Simulation summary

Within r²SCAN, the (101) face of Pr₂BiO₂ (I4/mmm) (3.8-Å-thick slab) (remark: doubtful) is found to have a magnetic moment per atom of 0.85 μ_B/atom.
Within GGA-PBEsol, a neutral tin-site vacancy in BaNi₂Sn₂O₇ (I4/mmm) (24-atom cell, μ_i = μ_i(pure element)) (remark: not the ground state) is found to have a formation energy of 4.59 eV.